Compound, Space group, Case, Theory, Remark, Result
"4H-SiC(000-1), with one H on each top C atom, after replacing 9.2 H per nm² by Br", -, 0.98 nm² cell, r²SCAN+rVV10, "a rebuilt layer, which a real surface needn't reach; on the hexagonally stacked one of this polytype's two terraces", total number of ruptured back bonds in the cell 27
anatase TiO2, I41/amd, "interstitial Pd, in the lowest form on its migration path", DFT-PBEsol, not checked against measurements, "P_min (q = +2, EF at VBM), lowest principal value of the elastic dipole tensor Pij (P > 0 for expansion) 10.1 eV; second-largest principal value of the elastic dipole tensor Pij at q = +2 with the Fermi level at the valence band edge (positive sign for expansion) 13.1 eV; maximum principal elastic dipole, charge +2, EF − E_VBM = 0 (positive for expansion) 13.1 eV"
gas-phase ion-pair formation e⁻ + Ge(hmds)2 → Ge(hmds)⁺ + hmds⁻ + e⁻, -, hmds: bis(trimethylsilyl)amido, B2GP-PLYP-D3(BJ)//ωB97X-D3(BJ), not checked against measurements, reaction threshold energy from thermochemistry at 0 K 6.73 eV
a single Au adatom on Cu(110) under 3% of biaxial compression, -, -, RPBE, the same calculation in r2SCAN+rVV10 missed its lab check on metal adatoms, adatom binding energy relative to the free atom (negative = bound) -2.840 eV
amorphous Ta₂O₅ with a surface OH density of 4.7 nm⁻², -, "Al atom (in CH3Al; bonded to C, and to 3 O of the surface) of the adsorbed product of the step O-H* + O-AlMe2* → (O)2AlMe* + CH4 (earlier: AlMe3 monomer binds at O-H and loses Me as CH4), coverage 0.79 per nm²", PBEsol ΔSCF on r²SCAN+rVV10 geometries, "its lab check passed, but had no case like this; one small patch, and a learned potential made the glass; the surface is metastable, as it has a lower form; its calibration, in a metal, may not carry over; the product may have lower forms", "Al 2p3/2 binding energy (referenced to the vacuum level of the adsorbate-free surface, calibrated to one measured line) 78.33 eV"
isolated Ag adatom at the A-type step (square microfacet) of Hf(0001), -, -, transition-state theory on PBEsol, "the same calculation in r2SCAN+rVV10 missed its lab check on barriers; the prefactor is assumed, and may be tenfold off", per-path rate constant for interlayer exchange down the step at 25 °C 6.6e-05 s⁻¹; per-path rate constant for interlayer exchange down the step at 100 °C 0.13 s⁻¹; per-path rate constant for interlayer exchange down the step at 250 °C 700 s⁻¹; per-path rate constant for interlayer exchange down the step at 400 °C 83000 s⁻¹
Mo, "Im3̄m, cubic", "ordered substitutional alloy with Mn occupying 1/16 of the Mo sites, neutral Mo15Mn cell of symmetry Pm-3m, in tension along [100], other stresses relaxed", RPBE, -, true stress at 1% tensile strain 3.25 GPa; true stress at 2.5% tensile strain 7.72 GPa; true stress at 5% tensile strain 14.2 GPa; true stress at 7.5% tensile strain 19.4 GPa; true stress at 10% tensile strain 22.9 GPa; true stress at 11.2% tensile strain 23.9 GPa
Re, "P6₃/mmc, hexagonal", "unsupported (101̄0) film with a thickness of 0.72 nm, made, 6 atomic layers, both faces Re-terminated and cut 0.80 Å above the next layer, 300 K, current along [1-210]", RPBE on rescaled r²SCAN geometries, not checked against measurements, conductance per unit width in the ballistic limit 12.3 G₀/nm; ballistic conductance normalised to cross-sectional area 1.32 ×10¹⁵ S/m²; ballistic G/A as a fraction of the bulk value 1.20; conductivity relative to bulk at the same constant relaxation time 1.08